DFT results

RPBE//r2SCAN+rVV10 run on disordered RuO2 layer on Ru(0001), with 3.8 OH per nm² (a model of ruthenium's native oxide), reaction WF6 → WF5* + F* (with further changes of bonds), 1.57 nm² cell (remark: r2SCAN+rVV10 missed its lab check on barriers; its electronic state is in doubt; one patch of a glass that a learned potential made) finished: transition-state energy (relative to the separated reactants) = 0.69 eV
r2SCAN+rVV10 run on amorphous HfO2 film surface with an areal OH density of 6.7/nm², reaction O-H* + Hf(OtBu)4 → O-Hf(OtBu)3* + tBuOH (Hf(OtBu)4 = tetrakis(tert-butoxo)hafnium) at a full inhibitor layer of (dimethylamino)trimethylsilane (bound by SiMe3(NMe2) + H* → SiC3H9* + C2H7N; 2.5 per nm²), less one molecule per cell,, surface cell area 1.19 nm² (remark: not checked against measurements; one patch of a glass that a learned potential made) finished: transition-state energy (relative to the separated reactants) = 0.26 eV, shift of the transition-state energy by the inhibitor (inhibited less uninhibited surface, each at its best site) = 2.34 eV, reaction energy (from the separated reactants to the adsorbed products) = 0.02 eV, reaction energy (from the separated reactants to the separated products) = -0.33 eV
PBE0-D3(BJ) on r2SCAN+rVV10 geometries run on methyl-terminated OSG (SiCOH) with Me/Si ≈ 0.67 (Si27C18O45H54 cell), reaction Si-O + HBr → Si-Br + H-O of one molecule with one Si-O bond, 3-bond average, typical sites (remark: barely checked against measurements; the glass is a bond-switching model; probably about 0.2 eV too low, to judge by coupled cluster on molecules) finished: transition-state energy (relative to the free gas and the empty glass) = 1.25 eV, activation barrier (from the molecule's lowest state beside the bond) = 1.62 eV
rev-vdW-DF2//r2SCAN+rVV10 run on clean Cu(111), reaction [C8H20NSi]* + HfCp(NMe2)3 → NMe2* + [C8H20NSi]Hf(C5H5)(NMe2)2* (HfCp(NMe2)3 = (cyclopentadienyl)tris(dimethylamido)hafnium) at a full inhibitor layer of butyl(dimethylamino)dimethylsilane (bound by SiMe2(nBu)(NMe2) → SiC8H20N* + ½ H2; 1.3 per nm²), less one molecule per cell,, surface cell area 1.48 nm² (remark: not checked against measurements; from a constrained structure, not a true saddle) finished: transition-state energy (relative to the separated reactants) = 1.71 eV, activation barrier (from the adsorbed state) = 2.77 eV
rev-vdW-DF2//r2SCAN+rVV10 run on amorphous Si3N4 with 4.3×10¹⁴ cm⁻² NH2 and 4.3×10¹⁴ cm⁻² NH, reaction N-H* + MoCp2H2 → N-MoH(C5H5)2* + H2 (MoCp2H2 = bis(cyclopentadienyl)dihydridomolybdenum) at a full inhibitor layer of acetylacetone (enol) (bound by Hacac + NH2* → C5H7O2* + NH3; 3.4 per nm²), less one molecule per cell,, surface cell area 1.16 nm² (remark: not checked against measurements; a spectator ligand has slipped on or left its metal; an unconfirmed saddle; its edge-sharing tetrahedra may be unusually reactive; one patch of a glass that a learned potential made; the slab has a lower form) finished: transition-state energy (relative to the separated reactants) = 2.68 eV, activation barrier (from the adsorbed state) = 3.35 eV, shift of the transition-state energy by the inhibitor (inhibited less uninhibited surface, each at its best site) = 0.85 eV
r2SCAN+rVV10 run on hydroxylated wurtzite ZnO(0001), with 5.6 bridging OH per nm², reaction O-ZnEt* + O3 → O-Zn(OOOEt)* (oxidant's insertion; following O-H* + ZnEt2 → O-ZnEt* + C2H6; the grafted Zn is bonded to one O and one OH of the surface), 1.08 nm² cell (remark: not checked against measurements; one determinant describes ozone poorly; the polar slab has an unscreened field) finished: transition-state energy (relative to the separated reactants) = -1.39 eV, reverse barrier = 1.78 eV
rev-vdW-DF2//r2SCAN+rVV10 run on clean Ru(0001), reaction HfCp(NMe2)3 → C11H22HfN3* + H* (by C-H scission; HfCp(NMe2)3 = (cyclopentadienyl)tris(dimethylamido)hafnium) at a full inhibitor layer of N,N-dimethylaniline (bound by PhNMe2 → C8H10N* + ½ H2; 1.9 per nm²), less one molecule per cell,, surface cell area 1.57 nm² (remark: not checked against measurements) finished: transition-state energy (relative to the separated reactants) = -1.03 eV, activation barrier (from the adsorbed state) = 0.09 eV, shift of the transition-state energy by the inhibitor (inhibited less uninhibited surface, each at its best site) = 1.30 eV, reaction energy (from the separated reactants to the adsorbed products) = -1.80 eV
r2SCAN+rVV10 run on α-quartz SiO2(0001) with a silanol number of 9.7 OH/nm² (all geminal), etch step (*O)SiCl3 + HCl(g) + H2O(g) → *OH + H2O(g) + SiCl4(g) (HCl breaking the last Si-O back bond, with H2O as the proton's relay; once the site has reacted with 1 HCl), cell area 1.44 nm² (remark: this method missed its lab check on barriers) finished: transition-state energy (relative to the separated reactants) = 0.23 eV, reverse barrier (from an intermediate) = 1.66 eV, overall barrier (largest rise from any state to a later one, desorption included) = 1.52 eV